{"compound": "AlMo6Ti", "space_group": "Pm-3, cubic", "system": "substitutional germanium impurity at the aluminum site (Ge_Al), 1 in 4", "method": "BEEF-vdW", "remark": "doubtful: it includes the strain energy of another functional's geometry", "substitution energy [eV]": 0.41}
{"compound": "K2TiBr4I2", "space_group": "C2/m", "system": "(001) surface, 12.5 Å film", "method": "HSE06", "calculated smallest direct gap [eV]": 2.438}
{"compound": "Hf3AlN", "space_group": "Cmcm", "system": "Pb substituting for Al, 1 in 6", "method": "PET-OMat-S (machine-learned potential)", "substitution energy [eV]": 1.08}
{"compound": "HfSc6MgO12", "space_group": "C2, monoclinic", "system": "neutral oxygen vacancy (V_O) (site 1 of 6), 40-atom cell, from the pure elements", "method": "HSE06", "defect formation energy [eV]": 6.58}
{"compound": "Mn3VTe8", "space_group": "R-3m, rhombohedral", "method": "r2SCAN+rVV10", "lattice constant a [Å]": 7.641, "lattice constant c [Å]": 19.13, "density [g/cm³]": 6.367, "mean distance to the nearest neighbour [Å]": 2.704, "mean spacing of the layers [Å]": 6.378}
{"compound": "IrSc2", "space_group": "Fd-3m, cubic", "system": "substitutional ruthenium impurity at the iridium site (Ru_Ir), 1 in 8", "method": "AM05", "density of states within about 0.4 eV of the Fermi level [states/eV per atom]": 0.826}
{"compound": "IrCo", "space_group": "I41/amd", "system": "(001) surface, 7.4 Å film", "method": "rVV10", "net moment [μB/atom]": 0.53}
{"compound": "(11-20) CoAuS2 surface", "space_group": "P6_3/mmc, hexagonal", "system": "8.3 Å film", "method": "HSEsol", "calculated band gap [eV]": 1.08}